Computed values

O on P's site next to Si on In's site in zinc-blende InP (F-43m) (charge +1, spin 1/2, about Cs symmetry, nucleus: In with 4 P at 2.55 to 2.59 Å, 4.19 Å from the atom with the most spin, mean of 2 alike) was studied in HSE06 (remark: this charge is never the stable one; the isotropic part lacks core polarization), where its isotropic part of the ¹¹⁵In hyperfine interaction equals 61.6 MHz and its axial component of the ¹¹⁵In hyperfine tensor, (A∥ − a_iso)/2 equals 2.65 MHz. Within r2SCAN ΔSCF on r2SCAN+rVV10 geometries, an O atom (in MoO2; bonded to Mo) of the adsorbed product of the step MoO2Cl* → MoO2* + Cl* (earlier: MoO2Cl2 dissociates at its bond to Cl) on unpassivated germanium (100) in the p(2×2) tilted-dimer structure (areal coverage of 0.78 per square nanometer) (remark: not checked against measurements; the product may have lower forms) is found to have an initial-state contribution to the O 1s core-level shift relative to O bonded to Mo in gas-phase MoO2Cl2 of -1.11 eV.